DFT results

At the r2SCAN + T-matrix and Boltzmann transport level, O at an interstitial site (Oᵢ) in GaAs (q = -2, defect density 1×10²⁰ cm⁻³, RTA at 300 K, without phonon-carrier scattering) (remark: this method missed its lab check on dopants that give free carriers; the defect's scattering is probably a little low) shows a phonon frequency (below which 50% of the heat is carried) of 1.3 THz and a phonon mean free path (below which 50% of the heat is carried) of 280 nm.